DFT results

TaWMo₂Ge₄Si₄ (Imm2, #44) | WC (remark: doubtful: it includes the strain energy of another functional's geometry) | energy of mixing from WMoGe2Si2 and TaMoGe2Si2 in the Amm2 structure: 4.828 meV/atom